Cu-doped Σ5 (210)[001] symmetric tilt grain boundary in fcc Ir, substituting for Ir, 1.21 solute atoms per nm²
functional: r2SCAN + Landauer transport
remark: this method missed its lab check on pure metals' clean boundaries; may not be converged
specific resistance added to the clean boundary's: 0.118 fΩ m²
specific resistance: 0.574 fΩ m²
mean electron reflection probability: 54.1 %
Landauer conductance per area: 0.9422 ×10¹⁵ S/m²

Co substituting for Al at the Σ5 (210)[001] symmetric tilt grain boundary in L12 Al3Sc, 2.68 solute atoms per nm²
functional: LAK + Landauer transport
remark: the same calculation in r2SCAN missed its lab check on pure metals' clean boundaries; may not be converged
specific resistance added to the clean boundary's: 1.13 fΩ m²
specific resistance: 2.69 fΩ m²
mean electron reflection probability: 60.7 %
Landauer conductance per area: 0.2258 ×10¹⁵ S/m²

Ti solute at the Σ9 (221)[1-10] STGB in fcc Cu, substituting for Cu, 2.61 solute atoms per nm²
functional: LAK + Landauer transport
remark: the same calculation in r2SCAN missed its lab check on pure metals' clean boundaries; may not be converged
specific resistance added to the clean boundary's: 0.331 fΩ m²
specific resistance: 0.585 fΩ m²
mean electron reflection probability: 40.0 %
Landauer conductance per area: 0.6830 ×10¹⁵ S/m²

N solute at the Σ19(116)[1-10] symmetric tilt GB in bcc Mo, interstitial, 1.63 solute atoms per nm²
functional: r2SCAN + Landauer transport
remark: this method missed its lab check on pure metals' clean boundaries; may not be converged
specific resistance added to the clean boundary's: -0.105 fΩ m²
specific resistance: 0.746 fΩ m²
mean electron reflection probability: 48.0 %
Landauer conductance per area: 0.6428 ×10¹⁵ S/m²

F_i at the asymmetric 70° GB (10 -6 -4 1)/(8 -6 -2 -9), hcp Ru, site ranked 11 of 79 from the most stable by a learned potential, 0.99 solute atoms per nm²
functional: PBEsol + Landauer transport
remark: the same calculation in r2SCAN missed its lab check on pure metals' clean boundaries
specific resistance added to the clean boundary's: 0.094 fΩ m²
specific resistance: 0.857 fΩ m²
mean electron reflection probability (incident from the (10 -6 -4 1) grain): 54.6 %
mean electron reflection probability (incident from the (8 -6 -2 -9) grain): 60.1 %
Landauer conductance per area: 0.6696 ×10¹⁵ S/m²

C11b MoSi2 (112)[1-10] symmetric tilt GB with Ni on Mo sites, 2.44 solute atoms per nm²
functional: r2SCAN + Landauer transport
remark: this method missed its lab check on pure metals' clean boundaries; may not be converged; sensitive to the cell, as the crystal has few channels
specific resistance added to the clean boundary's: 18.4 fΩ m²
specific resistance: 33.2 fΩ m²
mean electron reflection probability: 81.2 %
Landauer conductance per area: 0.02445 ×10¹⁵ S/m²

Al_Ni substitution at the Σ3 (112)[1-10] STGB in CsCl-type NiAl, 4.98 solute atoms per nm²
functional: PBEsol + Landauer transport
remark: the same calculation in r2SCAN missed its lab check on pure metals' clean boundaries; the solute changed the boundary's structure; may not be converged
specific resistance added to the clean boundary's: 0.231 fΩ m²
specific resistance: 0.512 fΩ m²
mean electron reflection probability: 35.0 %
Landauer conductance per area: 0.6831 ×10¹⁵ S/m²

Al impurity in the coherent twin boundary (Σ3 [1-10](111) symmetric tilt) of FCC Rh, substituting for Rh, 3.2 solute atoms per nm²
functional: r2SCAN + Landauer transport
remark: this method missed its lab check on pure metals' clean boundaries; may not be converged
specific resistance added to the clean boundary's: 0.229 fΩ m²
specific resistance: 0.302 fΩ m²
mean electron reflection probability: 40.1 %
Landauer conductance per area: 1.325 ×10¹⁵ S/m²

fluorite CoSi2 Σ11 (113)[1-10] STGB containing Mn substituted for Co, 1.07 solute atoms per nm²
functional: PBEsol + Landauer transport
remark: the same calculation in r2SCAN missed its lab check on pure metals' clean boundaries; the functionals differ widely on the added resistance; what a magnetic solute adds depends strongly on the functional; the functionals differ on the solute's moment; may not be converged
specific resistance added to the clean boundary's: 0.020 fΩ m²
specific resistance: 1.89 fΩ m²
mean electron reflection probability: 60.5 %
Landauer conductance per area: 0.3204 ×10¹⁵ S/m²

molybdenum replacing aluminum at a Σ5 (310)[001] symmetrical tilt boundary in CsCl-structured RuAl, 1.18 solute atoms per nm²
functional: LAK + Landauer transport
remark: the same calculation in r2SCAN missed its lab check on pure metals' clean boundaries; the solute hardly binds there; the solute's site lies off the boundary plane; may not be converged
specific resistance added to the clean boundary's: 0.030 fΩ m²
specific resistance: 2.59 fΩ m²
mean electron reflection probability: 77.1 %
Landauer conductance per area: 0.2973 ×10¹⁵ S/m²

substitutional W (on Ti) at the (113) twin interface in Strukturbericht C54 TiSi2, 2.79 solute atoms per nm², with a the shortest axis and c the longest
functional: r2SCAN + Landauer transport
remark: this method missed its lab check on pure metals' clean boundaries; the solute hardly binds there; the solute's site lies off the boundary plane; may not be converged
specific resistance added to the clean boundary's: 0.38 fΩ m²
specific resistance: 2.05 fΩ m²
mean electron reflection probability: 55.1 %
Landauer conductance per area: 0.2692 ×10¹⁵ S/m²

Ni at the Σ3 (111)[1-10] STGB of W (bcc), interstitial, 1.44 solute atoms per nm²
functional: PBEsol + Landauer transport
remark: the same calculation in r2SCAN missed its lab check on pure metals' clean boundaries; may not be converged
specific resistance added to the clean boundary's: -0.26 fΩ m²
specific resistance: 1.15 fΩ m²
mean electron reflection probability: 51.7 %
Landauer conductance per area: 0.4489 ×10¹⁵ S/m²

C_i at the asymmetric 31° (-5 -3 4)/(-3 2 1) GB in θ-CuAl2, site ranked 3 of 95 from the most stable by a learned potential, 0.91 solute atoms per nm²
functional: LAK + Landauer transport
remark: the same calculation in r2SCAN missed its lab check on pure metals' clean boundaries
specific resistance added to the clean boundary's: 0.069 fΩ m²
specific resistance: 1.10 fΩ m²
mean electron reflection probability (incident from the (-5 -3 4) grain): 51.4 %
mean electron reflection probability (incident from the (-3 2 1) grain): 49.9 %
Landauer conductance per area: 0.4588 ×10¹⁵ S/m²